Calculated properties

rhombohedral H3O5LiS in R3, no. 146 was studied in r²SCAN, where its incompressibility equals 25 GPa.
RbSn2(PO4)3 in R-3c was studied in r²SCAN, where its incompressibility equals 130 GPa.
Within r2SCAN+rVV10, orthorhombic RbN3 (rubidium azide) in Immm, no. 71 is found to have an incompressibility of 19 GPa. In experiments on RbN3 (I4/mcm), the bulk modulus is 24 GPa.
cubic Sn4P3S in Pm-3m, no. 221 was studied in GGA-PBEsol, where its incompressibility equals 77 GPa.
tetragonal Ni4GdB4 in P42/n, no. 86 was studied in r²SCAN, where its incompressibility equals 202 GPa.
Within r²SCAN, cubic HfRbCsCl6 in F-43m, no. 216 is found to have an incompressibility of 13 GPa.
Within r2SCAN+rVV10, orthorhombic CdI2 (cadmium iodide) in Pnma, no. 62 is found to have an incompressibility of 23 GPa. In experiments on CdI2 (phase not stated), the bulk modulus is 17.4 GPa.
Within r²SCAN, cubic CaH2 (calcium hydride) in Fm-3m, no. 225 is found to have an incompressibility of 46 GPa.
hexagonal ZnLi6Te4 in P63mc, no. 186 was studied in r2SCAN+rVV10, where its incompressibility equals 25 GPa.
orthorhombic ordered BaSe1.5S0.5 in Fmm2, no. 42 was studied in r2SCAN+rVV10, where its incompressibility equals 42 GPa.
ThPt2Si2 in P4/nmm was studied in r²SCAN, where its incompressibility equals 181 GPa.
Within r²SCAN, rhombohedral Sc4TbS5 in R-3m, no. 166 is found to have an incompressibility of 106 GPa.